Calculated properties

Formula & Case & Method & Remark & Result \\
\hline
amorphous SiO2 surface with 4.1 OH groups per nm² & band of the Si-O stretch of O bonded to Hf and Si (mixed with the bend of OH bonded to Si; 2 modes per cell) at the reacting site before the step O-H* + O-Hf(NEtMe)3* → (O)2Hf(NEtMe)2* + HNEtMe (earlier: Hf(NEtMe)4 binds at O-H and loses NEtMe as HNEtMe), cell area 1.5 nm² & r2SCAN+rVV10 & such values missed their lab check in r2SCAN+rVV10; one small patch, and a learned potential made the glass & harmonic wavenumber (intensity-weighted mean) 984 cm-1; harmonic wavenumber with D in place of H 895 cm-1 \\
2H-AlN & Sc–Ti defect pair (Sc_Al–Ti_Al), charge 0, spin 1/2, about Cs symmetry, nucleus: Al with 4 N at 1.88 to 1.91 Å, 3.02 Å from the atom with the most spin & PBEsol on HSE06 geometries & - & net spin on the atom (in its Voronoi cell) 0.010 electrons \\